compound  space group  theory  result
FeCoSb4  P2/m  r²SCAN  DOS at EF with SOC 0.20 per eV per atom
PaFeSi2  Pnma  r²SCAN  closest Fe–Si contact distance 2.28 angstrom; closest Pa–Fe contact distance 2.91 angstrom
CaMnSi  P4/nmm  r2SCAN+rVV10  second-order elastic constant C11 134 GPa; second-order elastic constant C12 10.6 GPa; second-order elastic constant C13 39.3 GPa; second-order elastic constant C33 95.2 GPa; second-order elastic constant C44 47.8 GPa; second-order elastic constant C66 51.8 GPa
SrMnBr4  Cccm  r2SCAN+U+rVV10  energy above hull (E_hull) 71 meV atom⁻¹; crystal density 3.69 g cm⁻³
K2CaYbP2  P-4m2  r2SCAN+rVV10  density-of-states mass of conduction electrons 0.99 m₀; conduction-band effective DOS at room temperature 2.5e+19 per cm³; energy distance from the lowest conduction band to the next 0.00 eV; energy separation between the two highest valence bands 0.00 eV
Zr3TeBr7  P3m1  r2SCAN+rVV10  Zr 4d orbital occupancy per atom 2.8; Te 5s orbital occupancy per atom 1.8; occupied Te 5s band center relative to the valence band maximum -10.93 eV; Te 5p orbital occupancy per atom 4.3; occupied Te 5p band center relative to the valence band maximum -2.34 eV; Br 4p orbital occupancy per atom 5.3
LaMn4Si2  P42/mnm  r²SCAN  average Bader volume of La 21.1 Å³; average Bader volume of Mn 14.5 Å³; average Bader volume of Si 21.3 Å³
LaCuGe  I41md  r²SCAN  CIE L* 72; CIE 1976 a* coordinate 2; CIELAB b* 4; CIELAB chroma 4
Zr6MnAg  I4/mmm  r²SCAN  bulk resistivity times mean free path along the axis where the product is largest 26.2 ×10⁻¹⁶ Ω m²
C6H8AgBF4N4  P-1  r2SCAN+rVV10  energy separation between the two highest valence bands 0.23 eV
LiYGa4  P-6m2  r²SCAN  ε2 at 3 eV excluding the intraband (Drude) term 25; ε2 at 5 eV excluding the intraband (Drude) term 7.9
C5H9NO3S  P212121  r2SCAN+rVV10  formation enthalpy -0.5 eV per atom
K2NaTlO3  P21/c  r²SCAN  second-order elastic constant C44 22.4 GPa; second-order elastic constant C55 15.8 GPa; second-order elastic constant C66 20.6 GPa; second-order elastic constant C15 -6.0 GPa; second-order elastic constant C25 -1.6 GPa; second-order elastic constant C35 2.2 GPa
Mg2FeTaO6  P21/m  r2SCAN+U shifted to the HSE06 gap  static index of refraction (electronic only) 2.09; ε_inf 4.38; real part of the complex refractive index at 589 nm 2.16; Δn (long-wavelength limit) 0.029; birefringence at 589 nm 0.028; Abbe no. 22
LaZn2Al3  P6/mmm  r²SCAN  density of states at the Fermi level 0.49 per eV per atom
Tl2MoCl2F4  C2/m  r2SCAN+U  Tl 6s orbital occupancy per atom 1.9; occupied Tl 6s band center relative to the valence band maximum -3.03 eV; Tl 6p orbital occupancy per atom 0.5; occupied Tl 6p band center relative to the valence band maximum -3.36 eV; Mo 4d orbital occupancy per atom 3.6; occupied Mo 4d band center relative to the valence band maximum -3.74 eV